Task: estimate the BEEF-vdW result for Ti4VN4 in I4/m.
Answer: volume 10 Å³ per atom

Task: estimate the PET-OMat-S+D3(BJ) (machine-learned potential) result for PbCd₂ZnSe₄ in P1 (P1 ordering, 58% unlike pairs).
Answer: volume 27 Å³ per atom

Q: What does PET-OMat-S (machine-learned potential) give for BaCuTiH₆ in F4̄3m (uniaxially strained by +0.5% along [111])?
A: The volume is 13 Å³ per atom.

Q: What does PET-OMat-S (machine-learned potential) give for TaRuCoAl in Pmmm?
A: The volume is 14 Å³ per atom.

Q: What does SCAN+rVV10 give for TiSe5 in Cmcm (at 1.5 GPa)?
A: The volume is 23 Å³ per atom.

Q: What does PET-OMat-S (machine-learned potential) give for MnB₂SiO₆ in R3̄?
A: The volume is 9 Å³ per atom.

Q: What does LDA give for Cs2MnF6 in P-3m1?
A: The volume is 16 Å³ per atom.

Q: What does r²SCAN give for La₂FeAlO₆ in P4/mmm?
A: The volume is 11 Å³ per atom.